Calculated properties

r²SCAN predicts that Cu4AsTe3 in #35 has an energy relative to the most stable decomposition products of 68 meV/atom and a density of states at the Fermi energy of 0.32 per eV per atom. r2SCAN+U gives FeMoO4 (iron(II) molybdate) in #109 an energy relative to the most stable decomposition products of 25 meV/atom. r2SCAN+U gives CrTi2O6 in C2/m an energy relative to the most stable decomposition products of 45 meV/atom. r²SCAN gives Na2CdO2 in C2 an energy relative to the most stable decomposition products of 36 meV/atom. r²SCAN predicts that NaFeO3 in #148 has an energy relative to the most stable decomposition products of -49 meV/atom. r²SCAN gives BeMn2N2 in I4/mmm an energy relative to the most stable decomposition products of 240 meV/atom. PBE predicts that Dy2PtAu3In2 in #160 has an energy relative to the most stable decomposition products of 27 meV/atom. r2SCAN+rVV10 predicts that HgTh2N2S2 in #12 has an energy relative to the most stable decomposition products of 90 meV/atom. r²SCAN predicts that Li6Mn2O5 in #5 has an energy relative to the most stable decomposition products of 29 meV/atom. r2SCAN+U predicts that MnCrTi2O6 in #1 has an energy relative to the most stable decomposition products of 44 meV/atom. r2SCAN+rVV10 predicts that Tl2AgSbSe4 in I-42m has an energy relative to the most stable decomposition products of 23 meV/atom. r²SCAN gives InThNSe2 in #11 an energy relative to the most stable decomposition products of 8 meV/atom.